Ti3Nb2Mo (P21/m, no. 11) by r2SCAN -> absorption cross section per particle volume (C_abs/V) for a small sphere immersed in water, 400 to 700 nm 13 μm²/μm³, absorption cross section per particle volume (C_abs/V) for a small sphere immersed in water, 700 to 1350 nm 3.7 μm²/μm³
NbRh2 (Cmmm, no. 65) by r2SCAN -> absorption cross section per particle volume (C_abs/V) for a small sphere immersed in water, 400 to 700 nm 7.2 μm²/μm³, absorption cross section per particle volume (C_abs/V) for a small sphere immersed in water, 700 to 1350 nm 2.6 μm²/μm³
Zr3Pd4In2 (P-3m1, no. 164) by r2SCAN -> absorption cross section per particle volume (C_abs/V) for a small sphere immersed in water, 400 to 700 nm 16 μm²/μm³, absorption cross section per particle volume (C_abs/V) for a small sphere immersed in water, 700 to 1350 nm 5.5 μm²/μm³
Ba2Au4Ga3Al (P-4m2, no. 115) by r2SCAN -> absorption cross section per particle volume (C_abs/V) for a small sphere immersed in water, 400 to 700 nm 23 μm²/μm³, absorption cross section per particle volume (C_abs/V) for a small sphere immersed in water, 700 to 1350 nm 5.2 μm²/μm³
CaSc2Ga9 (P4/mmm, no. 123) by r2SCAN -> absorption cross section per particle volume (C_abs/V) for a small sphere immersed in water, 400 to 700 nm 9.7 μm²/μm³, absorption cross section per particle volume (C_abs/V) for a small sphere immersed in water, 700 to 1350 nm 2.9 μm²/μm³
Y2Pd4Al5 (Fmmm) by r2SCAN -> absorption cross section per particle volume (C_abs/V) for a small sphere immersed in water, 400 to 700 nm 21 μm²/μm³, absorption cross section per particle volume (C_abs/V) for a small sphere immersed in water, 700 to 1350 nm 5.3 μm²/μm³
MgSn3Te4 (P4/mmm, no. 123) by r2SCAN+rVV10 -> absorption cross section per particle volume (C_abs/V) for a small sphere immersed in water, 400 to 700 nm 11 μm²/μm³, absorption cross section per particle volume (C_abs/V) for a small sphere immersed in water, 700 to 1350 nm 1.8 μm²/μm³
Ba2ZnSn2 (C2/m, no. 12) by r2SCAN -> absorption cross section per particle volume (C_abs/V) for a small sphere immersed in water, 400 to 700 nm 13 μm²/μm³, absorption cross section per particle volume (C_abs/V) for a small sphere immersed in water, 700 to 1350 nm 3.2 μm²/μm³
MgZnAl2 (I-4m2, no. 119) by r2SCAN -> absorption cross section per particle volume (C_abs/V) for a small sphere immersed in water, 400 to 700 nm 4.3 μm²/μm³, absorption cross section per particle volume (C_abs/V) for a small sphere immersed in water, 700 to 1350 nm 1.7 μm²/μm³
YRu2B2 (Fddd, no. 70) by r2SCAN -> absorption cross section per particle volume (C_abs/V) for a small sphere immersed in water, 400 to 700 nm 14 μm²/μm³, absorption cross section per particle volume (C_abs/V) for a small sphere immersed in water, 700 to 1350 nm 4.6 μm²/μm³
ScMg2Ru (Immm, no. 71) by r2SCAN -> absorption cross section per particle volume (C_abs/V) for a small sphere immersed in water, 400 to 700 nm 12 μm²/μm³, absorption cross section per particle volume (C_abs/V) for a small sphere immersed in water, 700 to 1350 nm 3.6 μm²/μm³
SmZn2Al2 (I4/mmm, no. 139) by r2SCAN -> absorption cross section per particle volume (C_abs/V) for a small sphere immersed in water, 400 to 700 nm 12 μm²/μm³, absorption cross section per particle volume (C_abs/V) for a small sphere immersed in water, 700 to 1350 nm 4.8 μm²/μm³
Th6C3N2H (C2/m, no. 12) by r2SCAN -> absorption cross section per particle volume (C_abs/V) for a small sphere immersed in water, 400 to 700 nm 20 μm²/μm³, absorption cross section per particle volume (C_abs/V) for a small sphere immersed in water, 700 to 1350 nm 12 μm²/μm³
SrAu5Sb2 (Immm, no. 71) by r2SCAN -> absorption cross section per particle volume (C_abs/V) for a small sphere immersed in water, 400 to 700 nm 18 μm²/μm³, absorption cross section per particle volume (C_abs/V) for a small sphere immersed in water, 700 to 1350 nm 6.3 μm²/μm³
Sr2Pt3CuSi4 (P-4m2, no. 115) by r2SCAN -> absorption cross section per particle volume (C_abs/V) for a small sphere immersed in water, 400 to 700 nm 30 μm²/μm³, absorption cross section per particle volume (C_abs/V) for a small sphere immersed in water, 700 to 1350 nm 5.2 μm²/μm³
In5Ga2Bi2 (Cmce, no. 64) by r2SCAN+rVV10 -> absorption cross section per particle volume (C_abs/V) for a small sphere immersed in water, 400 to 700 nm 6.7 μm²/μm³, absorption cross section per particle volume (C_abs/V) for a small sphere immersed in water, 700 to 1350 nm 1.7 μm²/μm³
HfZr3Mo8 (R3m, no. 160) by r2SCAN -> absorption cross section per particle volume (C_abs/V) for a small sphere immersed in water, 400 to 700 nm 8.8 μm²/μm³, absorption cross section per particle volume (C_abs/V) for a small sphere immersed in water, 700 to 1350 nm 2.7 μm²/μm³
CaY2GaN (P4/mmm) by r2SCAN -> absorption cross section per particle volume (C_abs/V) for a small sphere immersed in water, 400 to 700 nm 14 μm²/μm³, absorption cross section per particle volume (C_abs/V) for a small sphere immersed in water, 700 to 1350 nm 4.7 μm²/μm³
La2RhCu3 (Pmm2, no. 25) by r2SCAN -> absorption cross section per particle volume (C_abs/V) for a small sphere immersed in water, 400 to 700 nm 17 μm²/μm³, absorption cross section per particle volume (C_abs/V) for a small sphere immersed in water, 700 to 1350 nm 5.6 μm²/μm³
BaPtIn2 (Cmcm) by r2SCAN -> absorption cross section per particle volume (C_abs/V) for a small sphere immersed in water, 400 to 700 nm 20 μm²/μm³, absorption cross section per particle volume (C_abs/V) for a small sphere immersed in water, 700 to 1350 nm 6.5 μm²/μm³
RhSnAs (P21/c, no. 14) by r2SCAN -> absorption cross section per particle volume (C_abs/V) for a small sphere immersed in water, 400 to 700 nm 11 μm²/μm³, absorption cross section per particle volume (C_abs/V) for a small sphere immersed in water, 700 to 1350 nm 6.9 μm²/μm³
Ti4Sb2P (Pbam, no. 55) by r2SCAN -> absorption cross section per particle volume (C_abs/V) for a small sphere immersed in water, 400 to 700 nm 16 μm²/μm³, absorption cross section per particle volume (C_abs/V) for a small sphere immersed in water, 700 to 1350 nm 5.8 μm²/μm³
YRuZn (Pnma, no. 62) by r2SCAN -> absorption cross section per particle volume (C_abs/V) for a small sphere immersed in water, 400 to 700 nm 13 μm²/μm³, absorption cross section per particle volume (C_abs/V) for a small sphere immersed in water, 700 to 1350 nm 4.0 μm²/μm³
Ca2Pt3Ge2 (C2/m, no. 12) by r2SCAN -> absorption cross section per particle volume (C_abs/V) for a small sphere immersed in water, 400 to 700 nm 20 μm²/μm³, absorption cross section per particle volume (C_abs/V) for a small sphere immersed in water, 700 to 1350 nm 6.4 μm²/μm³
Y2IrPtAl4 (Amm2, no. 38) by r2SCAN -> absorption cross section per particle volume (C_abs/V) for a small sphere immersed in water, 400 to 700 nm 18 μm²/μm³, absorption cross section per particle volume (C_abs/V) for a small sphere immersed in water, 700 to 1350 nm 5.9 μm²/μm³
Sc5RuAl4 (P4/mmm, no. 123) by r2SCAN -> absorption cross section per particle volume (C_abs/V) for a small sphere immersed in water, 400 to 700 nm 13 μm²/μm³, absorption cross section per particle volume (C_abs/V) for a small sphere immersed in water, 700 to 1350 nm 3.3 μm²/μm³
ZrPt7Si2 (I4/mmm) by r2SCAN -> absorption cross section per particle volume (C_abs/V) for a small sphere immersed in water, 400 to 700 nm 10 μm²/μm³, absorption cross section per particle volume (C_abs/V) for a small sphere immersed in water, 700 to 1350 nm 4.5 μm²/μm³
Ca2Rh3IrP4 (P-4m2, no. 115) by r2SCAN -> absorption cross section per particle volume (C_abs/V) for a small sphere immersed in water, 400 to 700 nm 22 μm²/μm³, absorption cross section per particle volume (C_abs/V) for a small sphere immersed in water, 700 to 1350 nm 6.7 μm²/μm³
Ta4NbRh5 (P4/mmm) by r2SCAN -> absorption cross section per particle volume (C_abs/V) for a small sphere immersed in water, 400 to 700 nm 11 μm²/μm³, absorption cross section per particle volume (C_abs/V) for a small sphere immersed in water, 700 to 1350 nm 6.0 μm²/μm³
CaCuGe3 (C2/m, no. 12) by r2SCAN -> absorption cross section per particle volume (C_abs/V) for a small sphere immersed in water, 400 to 700 nm 15 μm²/μm³, absorption cross section per particle volume (C_abs/V) for a small sphere immersed in water, 700 to 1350 nm 4.5 μm²/μm³
Cu2Al (P-3m1) by r2SCAN -> absorption cross section per particle volume (C_abs/V) for a small sphere immersed in water, 400 to 700 nm 17 μm²/μm³, absorption cross section per particle volume (C_abs/V) for a small sphere immersed in water, 700 to 1350 nm 4.4 μm²/μm³
Mg5Sn2 (Cmcm, no. 63) by r2SCAN -> absorption cross section per particle volume (C_abs/V) for a small sphere immersed in water, 400 to 700 nm 9.6 μm²/μm³, absorption cross section per particle volume (C_abs/V) for a small sphere immersed in water, 700 to 1350 nm 4.3 μm²/μm³